compound  space group  theory  formation energy [eV per atom]
BaReO3  Pm-3m  r²SCAN  -2.31